Calculated properties

Crystal & System & Functional & Remark & Lower limit of log10 of the uptake rate on H-terminated Si(110) over that on SiO2 (250 °C) & Lower limit of log10 of the uptake rate on H-terminated Si(110) over that on SiO2 (400 °C) & Lower limit of log10 of the uptake rate on H-terminated Si(110) over that on SiO2 (550 °C) & Upper limit of log10 of the uptake rate on H-terminated Si(110) over that on SiO2 (250 °C) & Upper limit of log10 of the uptake rate on H-terminated Si(110) over that on SiO2 (400 °C) & Upper limit of log10 of the uptake rate on H-terminated Si(110) over that on SiO2 (550 °C) \\
\hline
Si(110), with one H on each top Si atom versus amorphous SiO2 with 4.1 OH per nm² & initial uptake of SnCl4 with no inhibitor, precursor at 10 Pa & transition-state theory on optB88-vdW//r2SCAN+rVV10 (no better than guessing on published processes) & r2SCAN+rVV10 missed its lab check on sticking probabilities; first steps on ideal surfaces, not a film's selectivity; one patch of a glass that a learned potential made; the limits are for a further step that takes 1 s or no time; the slab has a lower form; this approach missed its lab check on selectivity; uptake on SiO2 may be too low & -12.6 & -9.6 & -7.8 & -7.9 & -6.0 & -4.8 \\